When triclinic Ba16O48PtSr7U8 (space group P-1) is calculated with HSE06, the calculated bandgap is 2.77 eV.

We ran HSE06 on HgTiO3 (space group C2/m) and found that its calculated direct band gap is 3.65 eV and its calculated band gap including spin-orbit coupling is 3.28 eV.

When monoclinic As4FeNi (space group P2/m) is calculated with r2SCAN, the bulk modulus is 127 GPa.

We ran r2SCAN on cubic O2Zr (space group Fm-3m) and found that its elongation of the equilibrium crystal habit is 1, its particle flatness (Wulff model) is 1, its average surface energy of the equilibrium crystal shape is 1.10 J/m2, its E_f of a 5 nm nanoparticle is -3.584 eV atom⁻¹ and its particle sphericity from the Wulff construction is 0.89. As measured, O2Zr (amorphous) has a mean surface energy of 0.7 J/m² (surface enthalpy, derived from experimental data).

When orthorhombic Ba3Cu2F3LiSSe2 (space group Pmmn) is calculated with HSE06, the calculated direct band gap is 3.00 eV, the calculated band gap including spin-orbit coupling is 2.94 eV, the density ρ is 5.38 g/cm3 and the decomposition energy ΔEd (compound minus competing phases) is 10 meV per atom.

We ran r2SCAN+rVV10 on cubic BiKSTe (space group F-43m) and found that its bulk modulus is 37 GPa.

When trigonal Ge2Li2O9Ti2 (space group P-3c1) is calculated with r2SCAN, the formation energy is -2.47 eV atom⁻¹.

We ran r2SCAN on hexagonal SiSrZn (space group P63/mmc) and found that its elastic shear modulus is 44 GPa and its elastic modulus is 103 GPa.

We ran HSEsol on monoclinic FeGdMg11O36Si11 (space group Pm) and found that its cell volume per atom is 8.2 Å^3/atom.

We ran r2SCAN on cubic GePd6Th2 (space group Fm-3m) and found that its density ρ is 11.37 g/cm3, its E_coh is 5.21 eV atom⁻¹ and its DOS at the Fermi level is 0.71 per eV per atom.

When the (0001) surface plane of hexagonal PtRe (space group P-6m2) is calculated with r2SCAN, the surface formation energy is 2.54 J/m2.

We ran r2SCAN on the (10-12) surface plane of hexagonal ordered Sc2In0.5Ga0.5 (space group P-6m2) and found that its surface formation energy is 1.34 J/m2.